Simulation summary

Q: What does r²SCAN give for MgNi3B2 (#191)?
A: The shear modulus of elasticity is 97 GPa and the elastic modulus is 251 GPa.

Task: estimate the r²SCAN result for Ti2Ag3 (#139) (spin polarisation off).
Answer: shear modulus of elasticity 41 GPa and elastic modulus 110 GPa